Calculated properties

* BC8 Si, N_i (q = 0) center, 32-atom cell, from the pure elements: GGA-PBE formation energy 0.1 eV
* Hf2CSn MAX phase, Hf_Sn (q = 0) center, 32-atom cell, from the pure elements: GGA-PBEsol formation energy 1.8 eV
* ordered Sn0.5Si0.5O2 (space group Cmmm), O_i (q = 0) center, 24-atom cell, from the pure elements: GGA-PBEsol (remark: doubtful: it includes the strain energy of another functional's geometry) formation energy 1.5 eV
* ZrTa2C3 (space group P-3m1), Ta_Zr (q = 0) center, 24-atom cell, from the pure elements: RPBE (remark: doubtful: it includes the strain energy of another functional's geometry) formation energy 0.6 eV
* TiN (space group I4/mmm), V_N (q = 0) center, under +3.6% of biaxial strain in the (001) plane, 32-atom cell, Ti-rich: GGA-PBE formation energy -1.0 eV
* Hf5NbC6 (space group P-3m1), V_Hf (q = 0) center (site 3 of 3), 48-atom cell, from the pure elements: GGA-PBEsol formation energy 8.6 eV
* Ti2MoNi (space group Fm-3m), Ti_Ni (q = 0) center, 32-atom cell, from the pure elements: DFT-LDA (remark: doubtful: it includes the strain energy of another functional's geometry) formation energy 1.1 eV
* AlBN2 (space group P-4m2), V_B (q = 0) center, 64-atom cell, from the pure elements: TPSS (remark: doubtful: it includes the strain energy of another functional's geometry) formation energy 6.5 eV
* Mg2CdZn3O6 (space group Cm), Cd_Mg (q = 0) center (site 1 of 2), 24-atom cell, from the pure elements: PBE+D3(BJ) (remark: doubtful: it includes the strain energy of another functional's geometry) formation energy 3.5 eV
* InGa2As3 (space group P1), V_Ga (q = 0) center (site 1 of 4), 24-atom cell, from the pure elements: PET-OMAD-S (machine-learned potential) formation energy 3.0 eV
* GaP (space group R-3m), F_i (q = 0) center, 28-atom cell, P-rich: GGA-PBE (remark: doubtful: it includes the strain energy of another functional's geometry) formation energy -1.4 eV
* ordered Sn0.25Si0.75O2 (space group C2/m), V_Si (q = 0) center (site 2 of 2), 48-atom cell, from the pure elements: MACE-MPA-0 (machine-learned potential) formation energy 11.9 eV
* ordered W0.5Mo0.5PCl (space group P3m1), Mo_W (q = 0) center, under +2.25% of biaxial strain in the (0001) plane, 24-atom cell, from the pure elements: PBE+rVV10L (remark: doubtful: it includes the strain energy of another functional's geometry) formation energy -0.5 eV
* ordered Cd0.25Zn0.75S0.75Se0.25 (space group Cm), Zn_Cd (q = 0) center, under +1.6% of biaxial strain in the (001) plane (on the ordered crystal's own axes), 32-atom cell, from the pure elements: GGA-PBE formation energy -0.2 eV
* ordered W0.5Mo0.5 (space group C2/m), V_Mo (q = 0) center (next to 4 Mo and 4 W), 24-atom cell, Mo-rich: GGA-PBEsol formation energy 3.4 eV
* ScGa3O6 (space group R3), V_Ga (q = 0) center (site 3 of 3), 40-atom cell, from the pure elements: GGA-PBE formation energy 9.0 eV
* ordered GaSe0.5S0.5 (space group P3m1), V_Ga (q = 0) center (site 8 of 8), 48-atom cell, from the pure elements: PBEsol+D3 (remark: doubtful: it includes the strain energy of another functional's geometry) formation energy 3.2 eV
* θ-TaN, N_i (q = 0) center, 36-atom cell, N-rich: GGA-PBE (remark: doubtful: it includes the strain energy of another functional's geometry) formation energy 4.8 eV
* ordered Ga0.6Al0.4P0.8As0.2 (space group Imm2), V_Ga (q = 0) center (next to 1 As and 3 P), 30-atom cell, from the pure elements: MACE-MPA-0+D3(BJ) (machine-learned potential) formation energy 3.1 eV
* Y2AlN3 (space group R3), V_N (q = 0) center (next to 1 Al and 3 Y), 24-atom cell, from the pure elements: rSCAN (remark: doubtful: it includes the strain energy of another functional's geometry) formation energy 4.4 eV
* GaAl2N3 (space group Cm), neutral Al-on-Ga antisite (site 1 of 2), 36-atom cell, from the pure elements: MACE-MPA-0 (machine-learned potential) formation energy -1.9 eV
* ordered Sn0.5Si0.5C (space group P-4m2), V_Si (q = 0) center, 32-atom cell, from the pure elements: GGA-PBEsol (remark: doubtful) formation energy 7.9 eV
* WAl5 (space group P6_322), V_W (q = 0) center, 48-atom cell, W-rich: r2SCAN+rVV10 (remark: doubtful: it includes the strain energy of another functional's geometry) formation energy 2.9 eV
* RuIr (space group P-6m2), H_i (q = 0) center, 36-atom cell, Ir-rich: GGA-PBEsol formation energy 0.6 eV
* AlSb (space group P3m1), neutral Sb vacancy, under +1% of biaxial strain in the (0001) plane, 36-atom cell, Al-rich: GGA-PBE formation energy 3.2 eV
* ordered Sc0.8In0.2N (space group C2/m), Li_i (q = 0) center, 30-atom cell, from the pure elements: SevenNet-l3i5 (machine-learned potential) formation energy 2.0 eV
* GeSi8C3 (space group P3m1), V_Si (q = 0) center (site 3 of 8), 36-atom cell, from the pure elements: GGA-PBE (remark: doubtful: it includes the strain energy of another functional's geometry) formation energy -0.8 eV
* MgNi4S8 (space group R-3m), V_Ni (q = 0) center (site 2 of 2), 26-atom cell, from the pure elements: r²SCAN formation energy 2.2 eV
* WMoCuAl5 (space group P4/mmm), Mo_Al (q = 0) center (next to 8 Al and 4 W), 32-atom cell, from the pure elements: r2SCAN+rVV10 (remark: doubtful: it includes the strain energy of another functional's geometry) formation energy 1.4 eV
* ordered Sn0.5Ge0.5Bi2Se2Te2, V_Te (q = 0) center (site 4 of 4) in a sheet, 28-atom cell, from the pure elements: DFT-LDA (remark: doubtful: it includes the strain energy of another functional's geometry) formation energy 1.9 eV
* ordered Al2Ge0.5Si0.5S5 (space group Pmn2_1), V_S (q = 0) center (site 4 of 8), 32-atom cell, from the pure elements: GGA-PBEsol (remark: doubtful: it includes the strain energy of another functional's geometry) formation energy 0.9 eV
* SrLaFe2O6 (space group R32), neutral La-on-Fe antisite, 40-atom cell, from the pure elements: GGA-PBEsol (remark: doubtful) formation energy -0.3 eV